formula & case & method & remark & result \\
\hline
isolated HfO$_{2}$(101) slab of 6 cation layers cleaved from the bulk polar orthorhombic Pmn21 phase & indexed on a 3.4 × 5.1 × 3.8 Å cell, with 1 × (OH⁻ added on the positive face and H⁺ added on the negative face) per 26 Å² cell, faces named by its polarization as cut & r2SCAN+rVV10 & not checked against measurements; the film left that phase as it relaxed, and what it became depends on the search & d$_{avg}$(OH–cation) for 2-fold coordination at the negative polar surface 2.17 Å; mean net charge from Bader analysis of OH with 2 cation neighbours on the polarisation's negative face -0.67 e \\
Pca2_1 ZrO$_{2}$ (111) slab in vacuum (3 cation layers) & polarization along c, 1 OH⁻ adsorbed on the positive surface and 1 H⁺ on the negative surface per 46 Å² cell & r2SCAN+rVV10 & not checked against measurements & mean bond length ⟨d⟩ between OH and its 2 cation neighbours on the face with positive bound charge 2.27 Å; ⟨q$_{Bader}$⟩ for OH coordinated by 2 cations on the positive polar face -0.70 e \\
a free-standing (111) film of 5 cation layers cut from polar orthorhombic (Pca21) Hf0.5Zr0.5O2 & polar axis c, Hf and Zr in alternate planes, with 3 H2O taken up on each face per 45 Å² cell & r2SCAN+rVV10 & not checked against measurements & d$_{avg}$(OH–cation) for 2-fold coordination at the negative polar surface 2.12 Å; mean net charge from Bader analysis of OH with 2 cation neighbours on the polarisation's negative face -0.68 e; d$_{avg}$(H$_{2}$O–cation) for 1-coordinate H$_{2}$O at the negative polar surface 2.32 Å; ⟨q$_{Bader}$⟩ for H$_{2}$O coordinated by 1 cation on the negative polar face 0.03 e \\